We ran r2SCAN on r2SCAN+rVV10 geometries on a surface Hf atom (bonded to 6 O, and to Cl of the adsorbate; 1.3 Å below the adsorbate-free surface's top heavy atom; one of 4 alike) beside the adsorbed product of the step ZrCl4 → ZrCl3* + Cl* on bare m-HfO₂(-111) surface (coverage 0.76 per nm²) (remark: the product may have lower forms) and found that its Bader charge of Hf (ground state) is 2.62 e, its Bader charge of Hf (with the core hole, counting its charge) is 2.73 e and its range of the initial-state Hf 4f7/2 shifts over the like atoms (highest less lowest) is 0.36 eV.